Simulation summary

At the SevenNet-0 (machine-learned potential) level, orthorhombic Si2Ta in #70 (shear strain of +4.5% between the [100] and [001] directions) shows a lowest optical phonon frequency at Γ (imaginary shown as negative) of 93.35 cm-1.